[HSE06 hybrid DFT] wurtzite zinc telluride, antisite Zn on the Te sublattice: trap level E_t − E_v (2+/+) = 0.84 eV, trap depth E_c − E_t (2+/+) = 1.50 eV, trap level E_t − E_v (+/0) = 0.89 eV, donor ionization energy (+/0) = 1.45 eV, acceptor ionization energy (0/-) = 1.39 eV, trap depth E_c − E_t (0/-) = 0.95 eV
[r2SCAN with HSE06 band edges] orthorhombic Sr₂Al₂O₅ (space group Ima2), N-on-O substitution, 8c site at fractional coordinates (0.14, 0.05, 0.49), growth optimized for forming this defect: defect formation energy at mid-gap = 1.59 eV
[r2SCAN+rVV10 with HSE06 band edges] cubic Hg₃Se₂Cl₂ (space group I2₁3), Cr-on-Hg substitution, growth conditions giving the lowest defect formation energy (remark: further charges may be stable): defect formation energy at mid-gap = 0.00 eV
[r2SCAN+rVV10 with HSE06 band edges] C10H8CdN6S2 (space group Cmce), S vacancy, in equilibrium with the phases into which the crystal would decompose: defect formation energy at mid-gap = 1.13 eV
[r2SCAN meta-GGA] Al2WO6 (space group P42/mnm), (110) surface, ending in O (out of 3 O) over 2 O (out of 3 O) and Al4W2O6, from the bulk band edges: E_vac − E_VBM = 7.98 eV
[r2SCAN meta-GGA] FeNi2 (space group C2/m), (001) surface, ending in half a plane of Ni over Fe: Δz of surface Ni (positive away from the slab center) = -0.17 Å
[r2SCAN+U] ZnMnO3 (space group R-3), (10-14) surface, ending in O over 2 O: specific surface energy = 1.27 J/m^2
[HSE06 hybrid DFT] α-aluminum(III) oxide (space group R3̄c), C-on-Al substitution (remark: the host may rearrange around C_Al(-3); another spin is within 0.1 eV): net spin magnetic moment m_s at defect charge -3 = 2 Bohr magnetons